rhombohedral Sb (space group R-3m) by PBEsol (remark: doubtful: the average over energy may be far from the value at the Fermi level itself, and can even change the other way) => DOS within ~0.2 eV of EF 0.073 states/eV per atom
Ti2Mo2CN (space group I-4m2), +2.4% biaxial strain in the (100) plane, other dimensions held by r2SCAN => DOS within ~0.2 eV of EF 0.780 states/eV per atom, strain energy 19.22 meV atom⁻¹, mean in-plane normal stress in the tension-positive convention 9.655 GPa
WVS2Se2 (space group P3m1) by PBE+D3(BJ) => DOS within ~0.2 eV of EF 0.277 states/eV per atom, DOS spin polarization near EF -46.01 %, largest local spin magnetic moment μ_spin 0.716 μB
Pt2Ge (space group P63/mmc), at 15 GPa by PBEsol => DOS within ~0.2 eV of EF 0.629 states/eV per atom
TiS (space group P63/mmc), +2.25% biaxial strain in the (0001) plane by r2SCAN => DOS within ~0.2 eV of EF 0.778 states/eV per atom, Fermi velocity averaged over the Fermi surface 2.802 10⁵ m/s, strain energy 10.26 meV atom⁻¹, mean in-plane normal stress in the tension-positive convention 4.375 GPa
PbSi3C3Sn (space group P3m1), strained +4.5% in shear between [1-100] and [0001] by rVV10 => DOS within ~0.2 eV of EF 0.204 states/eV per atom, strain energy -1.110 meV atom⁻¹, τ -0.220 GPa
NbPtS2Se2 (space group P2/m) by LDA (VWN) => DOS within ~0.2 eV of EF 0.649 states/eV per atom
WReSe4, ultrathin sheet by PBEsol+SOC => DOS within ~0.2 eV of EF 0.342 states/eV per atom
CuNiSn (space group I4/mmm) by r2SCAN => DOS within ~0.2 eV of EF 0.416 states/eV per atom
Hg2AsI (space group R3m) by r2SCAN+D3(BJ) => DOS within ~0.2 eV of EF 0.065 states/eV per atom
AuPAsCl (space group R3m) by PBEsol => DOS within ~0.2 eV of EF 0.471 states/eV per atom, Fermi velocity averaged over the Fermi surface 5.525 10⁵ m/s
L10 PtPd (space group P4/mmm), -1.5% biaxial strain in the (001) plane by PBE => DOS within ~0.2 eV of EF 1.791 states/eV per atom
Ni2BiBr (space group P-4m2) by r2SCAN => DOS within ~0.2 eV of EF 0.387 states/eV per atom, Fermi velocity averaged over the Fermi surface 1.555 10⁵ m/s
Mg2ScTa (space group Pmm2), (001)-plane biaxial strain: +2.4%, cell clamped out of plane by LDA => DOS within ~0.2 eV of EF 0.907 states/eV per atom, strain energy 11.68 meV atom⁻¹, mean in-plane normal stress in the tension-positive convention 3.876 GPa
HfTiGe2 (space group Amm2), strained +4.5% in shear between [001] and [100] by PBE => DOS within ~0.2 eV of EF 0.503 states/eV per atom, Fermi velocity averaged over the Fermi surface 3.743 10⁵ m/s
NiAs-type MoN (space group P63/mmc) by PBE => DOS within ~0.2 eV of EF 0.486 states/eV per atom, Fermi velocity averaged over the Fermi surface 6.852 10⁵ m/s
CdCu3S4 (space group P3m1) by WC => DOS within ~0.2 eV of EF 0.660 states/eV per atom
L12 NiPt3 by PBE (remark: not the ground state) => DOS within ~0.2 eV of EF 1.650 states/eV per atom, DOS spin polarization near EF -44.31 %, modulus of rigidity (Hill average) 83.14 GPa, Young's modulus (Voigt–Reuss–Hill average) 222.9 GPa, second-order elastic constant C11 316.2 GPa, second-order elastic constant C12 191.4 GPa
CuScSn2O6 (space group Pmm2) by r2SCAN (remark: doubtful) => DOS within ~0.2 eV of EF 0.107 states/eV per atom
PtTa2S4Se2, ultrathin sheet by PBEsol => DOS within ~0.2 eV of EF 0.174 states/eV per atom
nisbite (NiSb2), +2.4% (001) biaxial strain by SCAN => DOS within ~0.2 eV of EF 0.462 states/eV per atom
BaFe2HfO6 (space group P4/mmm) by PBE => DOS within ~0.2 eV of EF 0.588 states/eV per atom, DOS spin polarization near EF -64.71 %, largest local spin magnetic moment μ_spin 2.239 μB
Nb2NPO (space group P2/m), on the lattice of V2NPO by PBEsol => DOS within ~0.2 eV of EF 0.447 states/eV per atom
Pt2SSe3 (space group P3m1), uniaxially strained by +2.4% along [11-20] by PBE (remark: doubtful) => DOS within ~0.2 eV of EF 0.214 states/eV per atom